DFT results

- Mg2Co2Si3 (No. 12): DFT-r2SCAN average nearest-neighbor distance at the 10-coordinate Co site 2.500 Å
- Mg2Co2Ga3 (No. 12): DFT-r2SCAN average nearest-neighbor distance at the 10-coordinate Co site 2.579 Å